Simulation summary

DFT-r2SCAN run on V2FeSi in Ama2, (110) surface finished: surface energy = 2.46 J m⁻²
r2SCANh run on AgCu7In8S16 in I-4 finished: net magnetic moment μ = 0.00 μ_B/atom
the study of doping limits (r2SCAN, against HSE06's band edges) run on Pb2ZrTiO6 in P4mm, #99 finished: n-type dopability limit below the conduction-band minimum (CBM) = 0.91 eV, p-type Fermi-level pinning energy above the valence-band maximum = 0.95 eV
DFT-r2SCAN run on InAlSe3 in P6_1, #169 finished: bulk modulus K = 29 GPa
r2SCAN+rVV10 run on rocksalt LaP(100) slab in Fm-3m, #225 finished: work function φ = 3.84 eV
DFT-r2SCAN run on Al3O3N in R-3m, interstitial Ni finished: relaxation volume of one Ni interstitial = 14.9 Å³, total magnetic moment of the cell with one extra Ni atom relative to the pristine cell = 0.00 μ_B
GLLB-SC run on Ba3Sc2O6 in I4/mmm, #139 finished: band gap calculated with the GLLB-SC functional = 4.98 eV
DFT-r2SCAN run on xifengite (Fe5Si3), (0001) surface (remark: on (0001), next to Fe and Si) finished: energy barrier for N2 dissociation from the molecularly adsorbed state (r²SCAN) = 2.33 eV, Ea(N2(g) dissociative adsorption, r2SCAN) = 1.49 eV, DFT-r2SCAN transition-state energy for bond cleavage in N2 = 1.492 eV
DFT-HSE06 run on KNa2Bi in Fm-3m, #225 finished: calculated Eg^dir = 0.46 eV, calculated band gap with SOC = 0.00 eV
DFT-r2SCAN run on MgBeSi2N4 in I-4, #82 finished: electronic dielectric permittivity εel (r2SCAN meta-GGA) = 4.26
r2SCAN+rVV10 run on Ag2GeTeS2 in Cc, #9, neutral vacancy on the Ag sublattice (V(Ag)) finished: change in net spin moment caused by a single vacancy = 0.00 μ_B
r2SCAN+rVV10 run on Mg3MnTe4 in P-4m2 finished: mean atomic volume = 32.8 Å³ per atom